Relaxed structures from a DFT study of interstitial H in amorphous Sn-Zn oxide (Sn:Zn = 1:1)

They can include metastable forms and reference structures, such as a clean host or a free molecule. Learned potentials proposed many of the starting structures, and made any amorphous part.

A periodic cell (HO93Sn31Zn31, charge +1), relaxed in r2SCAN:
156
Lattice="12.3863 0 0 0 12.3863 0 0 0 12.3863" pbc="T T T"
Zn 10.277 1.599 0.007
O 6.704 1.2 0.194
O 1.69 11.404 0.387
Zn 0.174 0.216 0.531
Zn 3.04 0.947 0.531
O 1.813 4.95 0.551
Sn 8 7.68 0.583
O 8.846 5.849 0.714
O 9.069 0.296 0.843
Zn 1.859 7.164 0.751
O 8.454 9.771 0.758
Zn 7.543 4.388 0.883
O 6.035 8.543 0.875
O 6.143 5.793 1.07
Sn 0.732 3.288 1.196
Zn 3.532 4.056 1.279
O 10.827 8.155 1.306
Sn 10.35 10.187 1.419
O 11.713 1.861 1.509
O 11.229 4.898 1.681
Sn 4.721 7.209 1.801
Sn 3.009 10.448 1.825
O 2.708 2.39 1.863
O 11.57 11.625 1.939
O 3.944 12.183 1.905
Sn 7.72 1.331 2.027
O 3.023 8.389 1.986
O 6.898 11.559 2
O 8.193 3.272 2.276
O 3.797 5.509 2.506
O 1.007 6.847 2.472
Zn 6.789 9.578 2.451
Sn 11.421 6.745 2.75
O 7.854 7.931 2.683
Zn 9.845 4.124 2.832
Zn 10.94 0.721 3.024
O 6.073 1.566 3.165
O 1.122 3.811 3.215
O 4.972 10.047 3.334
O 9.645 10.036 3.309
O 1.739 10.569 3.34
Sn 5.321 12.074 3.362
O 8.975 0.716 3.53
Zn 2.019 5.55 3.509
Zn 1.582 8.57 3.633
O 9.677 5.996 3.713
O 5.322 7.386 3.688
Zn 2.832 2.042 3.752
O 10.718 2.662 3.919
O 12.028 8.396 3.96
Zn 8.413 11.288 4.051
Zn 4.84 5.491 4.237
H 7.513 3.807 4.462
O 12.097 5.551 4.535
Sn 8.058 7.13 4.548
Zn 1.117 11.895 4.543
O 3.84 0.382 4.602
O 4.194 3.312 4.592
O 1.101 1.598 4.845
Sn 12.328 3.459 4.796
O 6.715 11.657 4.796
O 11.506 11.738 4.827
Zn 9.14 2.066 4.909
Sn 10.847 9.657 4.914
Zn 5.776 2.251 4.983
O 6.656 5.632 4.991
O 2.925 8.415 4.957
Sn 4.879 8.832 5.046
O 7.584 3.219 5.237
O 3.033 5.61 5.23
O 9.858 7.984 5.502
O 6.958 8.624 5.472
Sn 10.736 6.094 5.907
O 9.243 10.7 5.886
O 10.774 3.953 6.225
O 8.8 5.974 6.289
Sn 3.464 3.939 6.356
Zn 2.715 7.186 6.436
O 4.616 10.386 6.392
O 1.129 3.576 6.538
O 1.798 11.923 6.529
Zn 7.299 12.364 6.5
O 5.729 1.113 6.648
O 9.159 1.106 6.63
Sn 3.983 12.342 6.561
Sn 10.632 11.971 6.705
Sn 7.265 4.828 6.796
Zn 7.847 9.589 6.891
O 11.646 10.038 6.871
Sn 1.268 1.485 6.997
O 3.227 1.937 6.957
O 4.534 7.819 7.025
O 11.665 1.296 7.076
O 5.452 3.972 7.093
O 12.141 6.361 7.311
Sn 10.242 2.699 7.713
O 2.04 8.825 7.662
O 2.817 5.104 7.82
Zn 1.023 10.523 7.774
O 8.368 3.615 8.003
O 7.471 11.242 8.008
Zn 5.79 2.304 8.178
Sn 3.966 9.531 8.191
Sn 0.794 4.857 8.278
O 7.109 6.1 8.407
Zn 10.334 9.525 8.45
Zn 5.358 6.905 8.499
O 3.802 11.648 8.47
O 8.545 8.701 8.619
O 10.331 11.52 8.641
Zn 0.634 7.863 8.652
O 11.748 3.474 8.867
O 1.408 1.212 9.014
Zn 8.585 0.219 9.2
O 5.638 8.824 9.278
O 9.645 1.882 9.449
O 4.394 2.499 9.485
Zn 3.505 4.217 9.548
O 11.45 8.469 9.537
O 1.188 6.323 9.576
Zn 7.289 10.165 9.623
Zn 3.241 0.792 9.656
Sn 8.36 6.992 9.723
O 0.824 10.829 9.745
O 6.965 1.843 9.752
O 4.654 5.699 9.789
O 1.661 3.816 9.923
Sn 8.366 3.345 10.11
O 3.286 9.151 10.066
O 9.306 5.229 10.202
Zn 11.355 11.441 10.327
Sn 0.377 2.3 10.411
O 8.561 11.423 10.676
O 6.839 7.143 11.139
O 11.574 0.787 11.164
Sn 5.489 2.162 11.232
Zn 1.056 5.348 11.207
Sn 1.927 10.092 11.228
O 6.846 4.013 11.314
O 9.298 7.888 11.306
Sn 4.992 8.873 11.332
O 6.219 10.455 11.27
O 4.133 0.693 11.37
Sn 11.354 8.255 11.53
Sn 5.447 5.555 11.555
O 11.73 6.329 11.685
O 11.984 3.698 11.751
O 1.008 8.461 11.947
O 11.119 10.226 11.898
O 9.291 3.219 11.972
O 4.455 3.778 12.028
O 1.428 1.871 12.115
Sn 10.387 4.963 12.093
O 4.107 7.084 12.159
Sn 7.53 11.54 12.346
O 3.672 9.984 12.363

A periodic cell (HO93Sn31Zn31, charge +1), relaxed in HSE06:
156
Lattice="12.3863 0 0 0 12.3863 0 0 0 12.3863" pbc="T T T"
O 6.679 1.205 0.196
O 1.678 11.382 0.391
Zn 0.17 0.216 0.523
Zn 3.056 0.952 0.537
O 1.798 4.95 0.556
Sn 8.002 7.693 0.579
O 8.838 5.867 0.692
O 9.041 0.343 0.834
Zn 1.833 7.175 0.785
O 8.472 9.776 0.766
Zn 7.539 4.406 0.871
O 6.048 8.533 0.872
O 6.123 5.793 1.063
Sn 0.744 3.281 1.187
Zn 3.531 4.065 1.26
O 10.857 8.154 1.32
Sn 10.362 10.16 1.434
O 11.714 1.88 1.489
O 11.212 4.932 1.674
Sn 4.725 7.213 1.791
Sn 2.99 10.447 1.82
O 2.701 2.401 1.862
O 11.531 11.64 1.922
O 3.937 12.163 1.92
Sn 7.699 1.348 2.016
O 3.033 8.394 1.977
O 6.897 11.558 1.993
O 8.187 3.275 2.254
Zn 6.782 9.569 2.449
O 3.8 5.52 2.494
O 1.003 6.851 2.509
O 7.857 7.923 2.681
Zn 9.838 4.137 2.825
Sn 11.42 6.746 2.768
Zn 10.899 0.758 2.97
O 6.068 1.547 3.162
O 1.094 3.809 3.205
O 4.987 10.044 3.348
O 9.659 10.03 3.32
O 1.733 10.564 3.332
Sn 5.329 12.06 3.361
O 8.959 0.741 3.515
Zn 2.031 5.526 3.501
O 9.675 6.016 3.699
O 5.315 7.397 3.676
Zn 1.579 8.575 3.653
Zn 2.833 2.032 3.754
O 10.714 2.675 3.914
O 12.016 8.39 3.983
Zn 8.445 11.313 4.055
Zn 4.844 5.509 4.233
H 7.494 3.822 4.481
O 12.069 5.531 4.541
Sn 8.065 7.123 4.541
O 3.858 0.37 4.603
O 4.186 3.299 4.598
Zn 1.093 11.88 4.555
O 1.09 1.597 4.845
Sn 12.322 3.45 4.793
O 6.728 11.655 4.781
Zn 9.138 2.073 4.913
Sn 10.836 9.641 4.934
O 11.5 11.7 4.853
Zn 5.771 2.237 4.982
O 6.667 5.636 4.989
O 2.945 8.412 4.958
Sn 4.889 8.835 5.045
O 7.572 3.221 5.239
O 3.048 5.595 5.236
O 9.857 7.964 5.513
O 6.958 8.602 5.471
Sn 10.732 6.074 5.914
O 9.247 10.688 5.897
O 10.774 3.926 6.227
O 8.807 5.945 6.257
Sn 3.474 3.926 6.354
Zn 2.745 7.186 6.433
O 4.608 10.383 6.393
O 1.115 3.563 6.53
O 1.798 11.931 6.531
Zn 7.274 12.333 6.505
O 9.177 1.1 6.629
Sn 3.973 12.336 6.554
O 5.716 1.097 6.653
Sn 10.631 11.958 6.712
Sn 7.27 4.831 6.796
O 3.217 1.931 6.94
Zn 7.857 9.561 6.899
O 11.639 10.027 6.883
Sn 1.262 1.485 6.993
O 4.543 7.836 7.041
O 11.669 1.272 7.087
O 5.461 3.976 7.079
O 12.125 6.322 7.315
Sn 10.249 2.683 7.713
O 2.048 8.826 7.676
O 2.807 5.062 7.813
Zn 1.025 10.519 7.78
O 8.382 3.629 8
O 7.485 11.227 8.012
Zn 5.789 2.309 8.172
Sn 3.964 9.534 8.193
Sn 0.793 4.83 8.271
O 7.132 6.119 8.388
Zn 5.38 6.921 8.515
Zn 10.338 9.513 8.458
O 3.8 11.643 8.454
O 8.553 8.682 8.635
O 10.342 11.514 8.645
Zn 0.633 7.837 8.655
O 11.758 3.452 8.861
O 1.411 1.23 9.008
Zn 8.613 0.208 9.204
O 5.626 8.839 9.299
O 9.63 1.897 9.441
O 4.399 2.506 9.482
Zn 3.505 4.223 9.55
Zn 3.251 0.8 9.643
O 1.184 6.292 9.557
O 11.476 8.491 9.555
Zn 7.28 10.177 9.639
Sn 8.363 6.989 9.737
O 6.962 1.881 9.758
O 4.668 5.699 9.79
O 0.846 10.836 9.761
O 1.658 3.809 9.926
Sn 8.367 3.365 10.099
O 3.292 9.184 10.072
O 9.308 5.242 10.196
Zn 11.383 11.438 10.332
Sn 0.386 2.302 10.414
O 8.535 11.436 10.691
O 6.859 7.137 11.139
O 11.579 0.799 11.152
Sn 5.495 2.178 11.222
Zn 1.027 5.331 11.201
Sn 1.922 10.079 11.236
O 6.856 4.035 11.302
O 9.302 7.895 11.313
Sn 4.982 8.892 11.34
O 6.223 10.45 11.303
O 4.135 0.726 11.367
Sn 5.461 5.568 11.548
Sn 11.352 8.257 11.532
O 11.714 6.336 11.671
O 11.987 3.705 11.752
O 9.302 3.244 11.945
O 1.005 8.453 11.944
O 11.119 10.214 11.912
O 4.479 3.791 12.021
O 1.423 1.869 12.118
Sn 10.386 4.974 12.097
O 4.14 7.107 12.144
Zn 10.272 1.615 12.371
O 3.66 9.987 12.368
Sn 7.53 11.548 12.363

A periodic cell (HO93Sn31Zn31, charge -1), relaxed in r2SCAN:
156
Lattice="12.3863 0 0 0 12.3863 0 0 0 12.3863" pbc="T T T"
Zn 10.226 1.549 0.032
O 6.642 1.161 0.201
Sn 7.942 7.706 0.405
O 1.648 11.348 0.425
Zn 0.133 0.188 0.569
Zn 2.968 0.959 0.607
O 1.721 4.924 0.601
O 8.737 5.868 0.622
O 8.422 9.746 0.658
Zn 1.878 7.126 0.763
O 9.007 0.238 0.86
Zn 7.488 4.381 0.912
O 5.921 8.526 0.904
O 6.041 5.707 1.115
Sn 0.584 3.316 1.269
Zn 3.434 4.038 1.271
O 10.776 8.164 1.259
Sn 10.29 10.182 1.405
O 11.624 1.836 1.577
O 11.185 4.838 1.669
Sn 2.979 10.414 1.823
O 2.615 2.399 1.948
Sn 4.701 7.15 1.854
O 3.928 12.142 1.917
Sn 7.673 1.31 2.033
O 3.009 8.36 2.039
O 6.845 11.519 2.007
O 11.498 11.616 1.973
O 8.172 3.233 2.243
Zn 6.674 9.582 2.417
O 3.716 5.471 2.544
O 0.955 6.826 2.491
O 7.756 7.998 2.575
Sn 11.368 6.758 2.747
Zn 9.741 4.187 2.893
Zn 10.893 0.734 3.103
O 6.013 1.518 3.157
O 0.979 3.871 3.283
O 9.528 6.147 3.311
O 9.575 10 3.309
O 4.927 9.98 3.397
O 1.734 10.57 3.365
Sn 5.269 12.032 3.412
Zn 1.964 5.548 3.545
O 8.922 0.743 3.566
Zn 1.545 8.574 3.63
Zn 2.775 2.03 3.826
O 5.365 7.213 3.769
O 11.991 8.486 3.865
O 10.615 2.737 4.02
Zn 8.374 11.301 4.048
Zn 4.695 5.389 4.295
Sn 8.244 7.338 4.389
Zn 1.122 11.927 4.546
O 3.753 0.315 4.614
O 4.165 3.284 4.632
O 11.767 5.622 4.592
O 6.684 11.643 4.823
O 11.475 11.783 4.819
O 1.048 1.598 4.853
Zn 8.95 2.19 4.909
Zn 5.832 2.32 4.945
Sn 12.206 3.572 4.881
O 2.875 8.277 4.935
Sn 10.858 9.715 4.894
Sn 4.826 8.709 5.096
O 2.918 5.52 5.286
O 7.455 3.215 5.38
H 6.019 5.483 5.392
O 6.957 8.591 5.443
O 9.887 8.004 5.479
O 8.592 5.851 5.753
O 9.23 10.711 5.865
Sn 10.686 6.188 6.256
Sn 3.473 3.891 6.43
O 10.758 4.061 6.39
Zn 2.435 7.13 6.442
O 4.549 10.321 6.388
Zn 7.283 0.072 6.495
O 5.643 1.08 6.644
O 9.124 1.117 6.642
O 1.073 3.559 6.561
O 1.742 11.92 6.552
Sn 3.938 12.298 6.579
Sn 7.202 4.73 6.709
Sn 10.586 12.002 6.708
O 11.632 10.062 6.847
Zn 7.78 9.654 6.861
Sn 1.214 1.488 6.996
O 3.175 1.899 6.964
O 0.333 6.423 7.027
O 4.429 7.73 7.018
O 11.612 1.327 7.081
O 5.389 3.924 7.252
O 1.986 8.877 7.678
Sn 10.193 2.718 7.769
Zn 0.989 10.554 7.843
O 2.818 4.997 7.914
O 7.421 11.296 7.992
O 8.364 3.674 8.053
O 10.287 6.621 8.129
Zn 5.732 2.232 8.203
O 7.184 6.144 8.245
Sn 3.907 9.465 8.193
Sn 0.812 4.84 8.31
Zn 10.323 9.486 8.398
Zn 5.431 6.898 8.484
O 3.753 11.598 8.486
Zn 0.557 7.807 8.599
O 8.498 8.813 8.556
O 10.339 11.517 8.642
O 11.745 3.461 8.909
O 1.362 1.232 9.023
Zn 8.568 0.184 9.174
O 5.6 8.832 9.211
Sn 8.733 6.894 9.324
O 9.593 1.856 9.474
O 4.322 2.418 9.514
Zn 3.509 4.177 9.62
O 1.063 6.308 9.629
O 11.607 8.745 9.589
Zn 7.268 10.12 9.6
Zn 3.168 0.717 9.689
O 6.899 1.815 9.775
O 4.684 5.681 9.779
O 0.923 10.96 9.802
O 1.644 3.811 10.014
O 3.256 9.036 10.087
Sn 8.293 3.301 10.151
O 9.218 5.125 10.288
Zn 11.384 11.408 10.32
Sn 0.35 2.289 10.456
O 8.493 11.425 10.666
O 9.277 7.839 11.107
O 11.54 0.76 11.192
O 6.652 7.231 11.174
Sn 1.919 10.035 11.246
Sn 5.412 2.135 11.256
Zn 0.965 5.324 11.253
Sn 4.985 8.774 11.324
O 6.176 10.396 11.259
O 4.041 0.674 11.431
O 6.761 3.959 11.36
Sn 11.319 8.252 11.52
Sn 5.404 5.55 11.576
O 11.639 6.314 11.69
O 11.91 3.669 11.774
O 11.084 10.232 11.905
O 9.226 3.151 12.01
O 4.35 3.766 12.011
O 0.97 8.434 11.997
Sn 10.301 4.928 12.099
O 1.342 1.854 12.204
O 3.986 6.996 12.238
Sn 7.457 11.523 12.325
O 3.651 9.926 12.364

A periodic cell (HO93Sn31Zn31, charge -1), relaxed in HSE06:
156
Lattice="12.3863 0 0 0 12.3863 0 0 0 12.3863" pbc="T T T"
Zn 10.219 1.563 0.014
O 6.615 1.163 0.206
Sn 7.927 7.714 0.403
O 1.637 11.326 0.419
Zn 0.131 0.19 0.558
Zn 2.981 0.972 0.614
O 1.698 4.918 0.602
O 8.732 5.888 0.611
O 8.435 9.738 0.662
O 8.975 0.279 0.848
Zn 1.866 7.139 0.785
Zn 7.482 4.402 0.905
O 5.918 8.52 0.921
O 6.025 5.714 1.115
Sn 0.575 3.316 1.262
Zn 3.418 4.045 1.259
O 10.809 8.157 1.264
Sn 10.301 10.146 1.409
O 11.621 1.847 1.562
O 11.177 4.855 1.655
Sn 2.957 10.419 1.814
O 2.609 2.405 1.95
Sn 4.694 7.155 1.856
O 11.459 11.62 1.939
O 3.926 12.121 1.93
Sn 7.657 1.326 2.022
O 3.01 8.375 2.042
O 6.846 11.512 2.002
O 8.165 3.239 2.226
Zn 6.666 9.57 2.431
O 3.711 5.481 2.536
O 0.953 6.826 2.513
O 7.76 7.989 2.582
Sn 11.376 6.758 2.757
Zn 9.742 4.194 2.883
Zn 10.867 0.743 3.067
O 6.015 1.5 3.157
O 0.953 3.865 3.276
O 9.544 6.164 3.312
O 9.59 9.997 3.311
O 4.944 9.98 3.426
O 1.728 10.576 3.356
Sn 5.278 12.018 3.413
O 8.912 0.763 3.548
Zn 1.966 5.524 3.542
Zn 1.551 8.584 3.648
Zn 2.78 2.025 3.83
O 5.341 7.224 3.766
O 11.988 8.486 3.876
O 10.615 2.748 4.02
Zn 8.4 11.322 4.043
Zn 4.692 5.398 4.294
Sn 8.264 7.345 4.389
O 3.776 0.307 4.619
O 4.168 3.281 4.639
O 11.754 5.606 4.596
Zn 1.107 11.92 4.56
O 6.699 11.648 4.811
O 11.467 11.765 4.822
O 1.048 1.596 4.857
Zn 8.956 2.189 4.915
Zn 5.835 2.312 4.946
Sn 12.201 3.567 4.882
O 2.888 8.284 4.949
Sn 10.855 9.709 4.9
Sn 4.833 8.712 5.104
O 2.925 5.504 5.294
O 7.456 3.216 5.385
H 6.04 5.505 5.407
O 6.963 8.576 5.438
O 9.897 7.994 5.478
O 8.595 5.853 5.742
O 9.241 10.706 5.866
Sn 10.684 6.168 6.25
Sn 3.49 3.881 6.43
O 10.753 4.044 6.39
Zn 2.474 7.125 6.449
O 4.546 10.319 6.396
Zn 7.269 0.049 6.501
O 9.14 1.111 6.643
O 1.055 3.545 6.556
O 1.747 11.928 6.556
Sn 3.935 12.294 6.577
O 5.635 1.067 6.656
Sn 7.215 4.732 6.704
Sn 10.589 11.996 6.705
O 11.633 10.067 6.841
Zn 7.795 9.636 6.864
Sn 1.213 1.489 6.995
O 3.168 1.898 6.952
O 0.317 6.387 7.027
O 4.446 7.745 7.029
O 11.617 1.309 7.088
O 5.399 3.929 7.237
O 2 8.867 7.698
Sn 10.2 2.707 7.77
Zn 1.002 10.544 7.84
O 2.81 4.962 7.905
O 8.376 3.68 8.047
O 7.441 11.287 7.996
O 10.282 6.617 8.107
Zn 5.731 2.241 8.201
O 7.205 6.146 8.244
Sn 3.914 9.467 8.198
Sn 0.812 4.819 8.3
Zn 10.33 9.49 8.401
Zn 5.457 6.911 8.503
O 3.75 11.596 8.473
Zn 0.55 7.777 8.592
O 8.507 8.804 8.562
O 10.355 11.517 8.638
O 11.754 3.444 8.9
O 1.362 1.241 9.02
Zn 8.599 0.171 9.179
O 5.595 8.848 9.223
Sn 8.756 6.892 9.311
O 9.577 1.871 9.467
O 4.329 2.431 9.517
Zn 3.507 4.188 9.624
O 1.058 6.277 9.613
O 11.604 8.724 9.587
Zn 7.261 10.124 9.611
Zn 3.18 0.73 9.679
O 6.894 1.856 9.786
O 4.686 5.692 9.792
O 0.933 10.937 9.812
O 1.639 3.802 10.011
Sn 8.291 3.322 10.141
O 3.273 9.056 10.096
O 9.218 5.135 10.282
Zn 11.409 11.404 10.325
Sn 0.356 2.291 10.457
O 8.463 11.434 10.679
O 9.267 7.83 11.103
O 11.544 0.77 11.178
Zn 0.933 5.304 11.244
O 6.625 7.253 11.198
Sn 1.918 10.013 11.249
Sn 5.418 2.155 11.252
Sn 4.982 8.781 11.341
O 6.18 10.386 11.294
O 4.043 0.711 11.432
O 6.765 3.986 11.353
Sn 11.309 8.246 11.51
Sn 5.402 5.563 11.583
O 11.619 6.315 11.672
O 11.902 3.671 11.769
O 11.072 10.21 11.903
O 9.227 3.173 11.989
O 4.369 3.776 12.013
O 0.963 8.422 11.983
Sn 10.292 4.937 12.097
O 1.331 1.857 12.21
O 3.991 7.009 12.245
Sn 7.452 11.526 12.343
O 3.639 9.92 12.37

A periodic cell (O93Sn31Zn31), relaxed in r2SCAN:
155
Lattice="12.3863 0 0 0 12.3863 0 0 0 12.3863" pbc="T T T"
Zn 10.266 1.538 0.041
O 6.684 1.172 0.186
Sn 7.986 7.716 0.402
O 1.684 11.364 0.414
Zn 0.169 0.192 0.584
Zn 3.02 0.967 0.61
O 1.716 4.924 0.588
O 8.76 5.874 0.646
Zn 1.959 7.132 0.746
O 8.434 9.758 0.67
O 9.041 0.225 0.867
Zn 7.512 4.386 0.942
O 5.947 8.528 0.917
O 6.038 5.675 1.141
Zn 3.428 4.046 1.209
Sn 0.595 3.32 1.26
O 10.773 8.183 1.259
Sn 10.303 10.21 1.404
O 11.654 1.831 1.581
O 11.206 4.85 1.677
Sn 2.994 10.414 1.805
O 2.691 2.402 1.948
Sn 4.765 7.154 1.883
O 3.974 12.118 1.923
Sn 7.703 1.312 2.033
O 6.875 11.54 2.009
O 11.531 11.615 1.988
O 3.077 8.368 2.057
O 8.192 3.237 2.274
O 3.626 5.535 2.442
O 0.96 6.879 2.446
Zn 6.745 9.607 2.394
O 7.75 7.976 2.564
Sn 11.382 6.785 2.728
Zn 9.769 4.194 2.899
Zn 10.915 0.739 3.111
O 6.042 1.513 3.163
O 1.002 3.857 3.267
O 9.587 9.991 3.317
O 9.571 6.155 3.351
O 5.02 9.927 3.425
O 1.774 10.575 3.369
Sn 5.312 12.011 3.42
Zn 1.89 5.579 3.516
O 8.944 0.757 3.58
Zn 1.579 8.586 3.629
Zn 2.822 2.02 3.811
O 5.435 6.996 3.878
O 12.022 8.484 3.886
O 10.644 2.737 4.019
Zn 4.536 5.284 4.147
Zn 8.408 11.314 4.068
Sn 8.264 7.364 4.374
Zn 1.148 11.932 4.547
O 3.81 0.342 4.616
O 4.24 3.356 4.614
O 11.829 5.621 4.583
O 6.716 11.661 4.845
O 11.505 11.79 4.817
O 1.098 1.611 4.855
Zn 8.97 2.221 4.912
Zn 5.888 2.327 4.932
Sn 12.238 3.562 4.877
O 2.933 8.248 4.907
Sn 10.883 9.716 4.899
Sn 4.88 8.669 5.109
O 2.862 5.511 5.259
O 7.479 3.303 5.369
O 6.988 8.605 5.439
O 9.912 7.991 5.495
O 8.492 5.89 5.736
O 9.263 10.713 5.872
Sn 10.752 6.199 6.24
Sn 3.458 3.923 6.415
O 10.76 4.066 6.377
Zn 2.451 7.145 6.433
O 4.58 10.317 6.382
Zn 7.319 0.09 6.514
O 1.798 11.934 6.547
O 5.695 1.139 6.637
O 9.163 1.142 6.64
O 1.098 3.569 6.569
Sn 3.998 12.306 6.575
Sn 10.62 12.012 6.702
Sn 7.357 4.699 6.828
O 11.666 10.073 6.846
O 3.228 1.935 6.932
Zn 7.811 9.66 6.868
Sn 1.267 1.496 6.997
O 0.368 6.445 7.031
O 4.474 7.714 7.009
O 11.663 1.326 7.078
O 5.449 4.089 7.117
O 2.031 8.884 7.657
Sn 10.267 2.704 7.789
Zn 1.029 10.562 7.822
O 2.854 5.018 7.919
O 7.45 11.299 7.996
O 8.443 3.635 8.106
O 10.291 6.524 8.111
Zn 5.75 2.32 8.164
Sn 3.953 9.473 8.186
Sn 0.843 4.861 8.319
O 7.232 6.13 8.295
Zn 10.356 9.519 8.409
Zn 5.466 6.895 8.487
O 3.813 11.622 8.479
Zn 0.616 7.836 8.61
O 8.543 8.807 8.553
O 10.37 11.536 8.638
O 11.791 3.469 8.912
O 1.417 1.25 9.022
Zn 8.601 0.189 9.174
O 5.637 8.826 9.208
Sn 8.793 6.901 9.344
O 9.649 1.846 9.499
O 4.368 2.462 9.475
O 1.103 6.328 9.634
O 11.612 8.71 9.582
Zn 7.298 10.115 9.602
Zn 3.225 0.741 9.673
O 6.93 1.853 9.746
Zn 3.522 4.208 9.661
O 4.738 5.679 9.777
O 0.939 10.95 9.782
O 1.667 3.83 10.02
O 3.288 9.05 10.072
Sn 8.35 3.281 10.203
O 9.245 5.122 10.317
Zn 11.413 11.423 10.321
Sn 0.394 2.294 10.466
O 8.518 11.426 10.662
O 9.312 7.851 11.117
O 11.592 0.763 11.201
Sn 5.455 2.163 11.235
O 6.687 7.233 11.192
Sn 1.947 10.046 11.23
Zn 0.968 5.342 11.253
Sn 5.007 8.771 11.326
O 6.205 10.389 11.263
O 4.081 0.711 11.417
O 6.797 3.955 11.39
Sn 11.357 8.266 11.529
Sn 5.441 5.559 11.584
O 11.656 6.326 11.7
O 11.924 3.669 11.772
O 11.108 10.245 11.903
O 4.357 3.786 11.957
O 1.007 8.448 12
O 9.259 3.145 12.054
Sn 10.326 4.935 12.118
O 1.384 1.873 12.219
O 4.026 7.01 12.239
Sn 7.475 11.538 12.316
O 3.672 9.93 12.352

A periodic cell (HO93Sn31Zn31, charge +1), relaxed in r2SCAN:
156
Lattice="12.3863 0 0 0 12.3863 0 0 0 12.3863" pbc="T T T"
Zn 10.27 1.582 0.033
O 6.704 1.202 0.192
O 1.68 11.41 0.404
Zn 0.162 0.215 0.569
Zn 3.038 0.955 0.555
O 1.787 4.949 0.56
Sn 7.995 7.695 0.576
O 8.829 5.862 0.734
Zn 1.857 7.161 0.754
O 8.433 9.783 0.767
O 9.058 0.279 0.866
Zn 7.524 4.4 0.907
O 6.02 8.542 0.88
O 6.111 5.787 1.089
Sn 0.706 3.293 1.217
Zn 3.5 4.05 1.257
O 10.795 8.169 1.32
Sn 10.325 10.208 1.437
O 11.694 1.863 1.536
O 11.215 4.889 1.7
Sn 4.71 7.215 1.815
Sn 2.995 10.453 1.835
O 2.706 2.393 1.893
O 3.944 12.179 1.923
Sn 7.706 1.329 2.043
O 3.014 8.395 2
O 6.878 11.571 2.011
O 11.546 11.637 1.977
O 8.192 3.262 2.262
Zn 6.774 9.604 2.441
O 3.734 5.521 2.466
O 0.986 6.857 2.471
Sn 11.405 6.751 2.748
O 7.817 7.949 2.674
Zn 9.826 4.108 2.851
Zn 10.911 0.738 3.069
O 6.056 1.564 3.18
O 1.092 3.811 3.228
O 9.62 10.029 3.331
O 4.971 10.035 3.354
O 1.727 10.571 3.351
Sn 5.311 12.075 3.395
Zn 1.969 5.551 3.511
O 8.946 0.746 3.574
Zn 1.567 8.574 3.643
O 9.668 6.015 3.682
O 5.263 7.339 3.731
Zn 2.853 2.031 3.776
O 10.691 2.661 3.96
O 12.012 8.4 3.96
Zn 8.414 11.31 4.084
Zn 4.745 5.415 4.167
H 7.159 4.649 4.446
Sn 8.109 7.173 4.508
O 3.805 0.358 4.614
O 4.219 3.326 4.613
O 12.067 5.548 4.555
Zn 1.118 11.902 4.559
O 6.704 5.495 4.686
Sn 12.31 3.454 4.817
O 6.704 11.644 4.827
O 11.501 11.733 4.845
O 1.1 1.602 4.864
Zn 9.034 2.165 4.929
Sn 10.848 9.657 4.928
Zn 5.878 2.332 4.979
O 2.888 8.409 4.985
Sn 4.847 8.814 5.055
O 2.994 5.593 5.224
O 7.549 3.234 5.416
O 9.863 7.969 5.523
O 6.942 8.551 5.492
Sn 10.702 6.069 5.932
O 9.239 10.677 5.901
O 8.712 5.956 6.187
O 10.755 3.953 6.265
Sn 3.448 3.945 6.372
O 4.606 10.371 6.402
Zn 7.301 0.02 6.518
Zn 2.7 7.164 6.457
O 1.796 11.922 6.548
O 1.109 3.575 6.56
Sn 3.986 12.339 6.573
O 5.707 1.12 6.656
O 9.164 1.09 6.655
Sn 10.622 11.964 6.717
Sn 7.314 4.709 6.838
Zn 7.822 9.583 6.889
O 11.642 10.028 6.883
Sn 1.267 1.482 7.017
O 3.222 1.949 6.964
O 4.527 7.799 7.024
O 11.67 1.28 7.096
O 5.425 4.053 7.139
O 12.085 6.351 7.349
Sn 10.249 2.661 7.746
O 2.031 8.814 7.681
O 2.788 5.131 7.82
Zn 1.018 10.519 7.784
O 7.454 11.231 8.002
O 8.463 3.655 8.102
Zn 5.743 2.309 8.175
Sn 3.959 9.517 8.2
Sn 0.769 4.853 8.295
O 7.137 6.076 8.389
Zn 5.381 6.879 8.48
Zn 10.32 9.515 8.461
O 3.801 11.641 8.481
O 8.533 8.686 8.62
Zn 0.621 7.867 8.676
O 10.328 11.505 8.654
O 11.743 3.454 8.894
O 1.407 1.209 9.035
Zn 8.583 0.2 9.196
O 5.628 8.806 9.281
O 9.646 1.844 9.489
O 4.369 2.504 9.492
Zn 3.493 4.234 9.558
O 1.159 6.319 9.593
O 11.442 8.477 9.561
Zn 7.274 10.158 9.625
Zn 3.237 0.781 9.672
O 6.946 1.868 9.744
Sn 8.358 6.98 9.735
O 4.661 5.701 9.791
O 0.818 10.83 9.756
O 1.655 3.817 9.932
O 3.275 9.155 10.077
Sn 8.379 3.324 10.159
O 9.303 5.232 10.254
Zn 11.351 11.445 10.341
Sn 0.379 2.296 10.436
O 8.539 11.418 10.681
O 6.835 7.135 11.148
O 11.581 0.78 11.195
Sn 5.482 2.17 11.233
Zn 1.026 5.343 11.222
Sn 1.917 10.099 11.242
O 6.844 4.011 11.343
O 9.287 7.905 11.311
Sn 4.973 8.87 11.337
O 6.203 10.449 11.274
O 4.126 0.7 11.387
Sn 5.439 5.556 11.565
Sn 11.343 8.267 11.553
O 11.719 6.343 11.731
O 11.976 3.705 11.762
O 11.108 10.239 11.921
O 9.299 3.21 12.003
O 4.435 3.784 12.015
O 0.998 8.47 11.964
O 1.423 1.882 12.146
Sn 10.376 4.968 12.12
O 4.094 7.086 12.166
Sn 7.507 11.549 12.348
O 3.66 9.988 12.374
